{"compound": "rhombohedral Mg3ZnSe4", "space_group": "R-3m", "method": "MACE-MPA-0 (machine-learned potential)", "elastic constant C44 [GPa]": 33.65, "Poisson's ratio (Hill average)": 0.264, "longitudinal speed of sound in a polycrystal [km/s]": 4.912, "transverse speed of sound in a polycrystal [km/s]": 2.780, "elastic Debye temperature [K]": 336.7}
{"compound": "TiSHI", "space_group": "R3m", "method": "PET-OMat-S+D3(BJ) (machine-learned potential)", "elastic constant C44 [GPa]": 12.40, "Poisson's ratio (Hill average)": 0.261}
{"compound": "rhombohedral Hf3S3Se2Te", "space_group": "R3", "method": "PET-OMAD-S+D3(BJ) (machine-learned potential)", "elastic constant C44 [GPa]": 20.99, "Poisson's ratio (Hill average)": 0.207}
{"compound": "Nb4GeC2Sb", "space_group": "P-6m2", "method": "PET-OMAD-S (machine-learned potential)", "elastic constant C44 [GPa]": 116.0, "Poisson's ratio (Hill average)": 0.292, "longitudinal speed of sound in a polycrystal [km/s]": 5.911, "transverse speed of sound in a polycrystal [km/s]": 3.205, "elastic Debye temperature [K]": 433.5}
{"compound": "tetragonal Ba2GaTaO6", "space_group": "P4/mmm", "method": "PET-OMAD-S (machine-learned potential)", "elastic constant C44 [GPa]": 102.8, "Poisson's ratio (Hill average)": 0.238, "longitudinal speed of sound in a polycrystal [km/s]": 5.999, "transverse speed of sound in a polycrystal [km/s]": 3.517, "elastic Debye temperature [K]": 491.8}
{"compound": "cubic ScPtCuIn", "space_group": "F-43m", "method": "PBEsol", "elastic constant C44 [GPa]": 71.98, "Drude plasma energy (mean over directions) [eV]": 5.153, "resistivity times mean free path, ρλ (mean over directions) [10⁻¹⁶ Ω m²]": 11.13, "Poisson's ratio (Hill average)": 0.369}
{"compound": "tetragonal NbRu5Al4", "space_group": "P4/mmm", "method": "PET-MAD-S 1.6 (machine-learned potential)", "elastic constant C44 [GPa]": 102.3, "Poisson's ratio (Hill average)": 0.273, "longitudinal speed of sound in a polycrystal [km/s]": 6.412, "transverse speed of sound in a polycrystal [km/s]": 3.584, "elastic Debye temperature [K]": 494.4}
{"compound": "tetragonal Ca2NiAuN", "space_group": "P4/mmm", "method": "SevenNet-l3i5 (machine-learned potential)", "elastic constant C44 [GPa]": 21.73, "Poisson's ratio (Hill average)": 0.302, "longitudinal speed of sound in a polycrystal [km/s]": 4.051, "transverse speed of sound in a polycrystal [km/s]": 2.157, "elastic Debye temperature [K]": 269.9}
{"compound": "rhombohedral Hf2V3Mn", "space_group": "R-3m", "method": "MACE-MPA-0 (machine-learned potential)", "elastic constant C44 [GPa]": 52.96, "Poisson's ratio (Hill average)": 0.351, "longitudinal speed of sound in a polycrystal [km/s]": 4.832, "transverse speed of sound in a polycrystal [km/s]": 2.313, "elastic Debye temperature [K]": 309.3}
{"compound": "MgLuYAl", "space_group": "F-43m", "method": "LDA", "elastic constant C44 [GPa]": 68.62, "Poisson's ratio (Hill average)": 0.245, "longitudinal speed of sound in a polycrystal [km/s]": 4.490, "transverse speed of sound in a polycrystal [km/s]": 2.609, "elastic Debye temperature [K]": 305.9}
{"compound": "In4P3As", "space_group": "P3m1", "method": "PET-OMat-S (machine-learned potential)", "elastic constant C44 [GPa]": 25.13, "Poisson's ratio (Hill average)": 0.272, "Vickers hardness (empirical estimate) [GPa]": 4.423, "longitudinal speed of sound in a polycrystal [km/s]": 4.420, "transverse speed of sound in a polycrystal [km/s]": 2.475, "elastic Debye temperature [K]": 272.6}
{"compound": "tetragonal TiHfAu", "space_group": "P4/nmm", "method": "SevenNet-0 (machine-learned potential)", "remark": "doubtful: it relaxed to a cell whose proportions differ from the given one's by over 8%", "elastic constant C44 [GPa]": 19.21, "Poisson's ratio (Hill average)": 0.471, "longitudinal speed of sound in a polycrystal [km/s]": 3.356, "transverse speed of sound in a polycrystal [km/s]": 0.791, "elastic Debye temperature [K]": 101.0}
{"compound": "rhombohedral BaZnNiGa", "space_group": "R3m", "method": "MACE-MPA-0 (machine-learned potential)", "elastic constant C44 [GPa]": 6.16, "Poisson's ratio (Hill average)": 0.353}
{"compound": "tetragonal W3Mo", "space_group": "P4/mmm", "method": "PET-OMAD-S (machine-learned potential)", "elastic constant C44 [GPa]": 112.8, "Poisson's ratio (Hill average)": 0.326, "longitudinal speed of sound in a polycrystal [km/s]": 5.040, "transverse speed of sound in a polycrystal [km/s]": 2.562, "elastic Debye temperature [K]": 342.0}
{"compound": "tetragonal Mg2PtAg", "space_group": "P4/mmm", "method": "SevenNet-l3i5 (machine-learned potential)", "elastic constant C44 [GPa]": 36.39, "Poisson's ratio (Hill average)": 0.413, "longitudinal speed of sound in a polycrystal [km/s]": 3.745, "transverse speed of sound in a polycrystal [km/s]": 1.443, "elastic Debye temperature [K]": 189.1}
{"compound": "rhombohedral Cd3InAlS6", "space_group": "R3m", "method": "PET-OMat-S+D3(BJ) (machine-learned potential)", "elastic constant C44 [GPa]": 13.72, "Poisson's ratio (Hill average)": 0.394}
{"compound": "trigonal CoAuAgIn2", "space_group": "P3m1", "method": "MACE-MPA-0 (machine-learned potential)", "elastic constant C44 [GPa]": 28.01, "Poisson's ratio (Hill average)": 0.352, "longitudinal speed of sound in a polycrystal [km/s]": 3.337, "transverse speed of sound in a polycrystal [km/s]": 1.593, "elastic Debye temperature [K]": 197.3}
{"compound": "trigonal Cd3BeS3Te", "space_group": "P3m1", "method": "PET-OMAD-S (machine-learned potential)", "elastic constant C44 [GPa]": 12.96, "Poisson's ratio (Hill average)": 0.414}
{"compound": "trigonal RbGaGeBr6", "space_group": "P312", "method": "PET-OMat-S (machine-learned potential)", "elastic constant C44 [GPa]": 4.65, "Poisson's ratio (Hill average)": 0.345, "longitudinal speed of sound in a polycrystal [km/s]": 2.364, "transverse speed of sound in a polycrystal [km/s]": 1.150, "elastic Debye temperature [K]": 115.3}
{"compound": "TiRuGe", "space_group": "P63/mmc", "method": "PBEsol", "elastic constant C44 [GPa]": 21.52, "Drude plasma energy (mean over directions) [eV]": 5.449, "Drude plasma energy (in the basal plane) [eV]": 4.827, "Drude plasma energy (along c) [eV]": 6.516, "resistivity times mean free path, ρλ (mean over directions) [10⁻¹⁶ Ω m²]": 8.754, "resistivity times mean free path, ρλ (in the basal plane) [10⁻¹⁶ Ω m²]": 11.43}
{"compound": "RbLiZnTe2", "space_group": "P3m1", "method": "SevenNet-l3i5 (machine-learned potential)", "elastic constant C44 [GPa]": 10.36, "Poisson's ratio (Hill average)": 0.302, "longitudinal speed of sound in a polycrystal [km/s]": 2.911, "transverse speed of sound in a polycrystal [km/s]": 1.549, "elastic Debye temperature [K]": 162.6}
{"compound": "tetragonal Ag2SbAlSe4", "space_group": "I-4", "method": "HSE06", "elastic constant C44 [GPa]": -51.58}
{"compound": "cubic CuGaAl", "space_group": "F-43m", "method": "PBEsol", "elastic constant C44 [GPa]": 58.64, "Drude plasma energy (mean over directions) [eV]": 8.300, "resistivity times mean free path, ρλ (mean over directions) [10⁻¹⁶ Ω m²]": 9.036, "Poisson's ratio (Hill average)": 0.296, "longitudinal speed of sound in a polycrystal [km/s]": 5.353, "transverse speed of sound in a polycrystal [km/s]": 2.883}
{"compound": "BAl4AsSb4", "space_group": "R3m", "method": "PET-OMAD-S (machine-learned potential)", "elastic constant C44 [GPa]": 26.51, "Poisson's ratio (Hill average)": 0.304, "Vickers hardness (empirical estimate) [GPa]": 3.792, "longitudinal speed of sound in a polycrystal [km/s]": 4.530, "transverse speed of sound in a polycrystal [km/s]": 2.402, "elastic Debye temperature [K]": 269.9}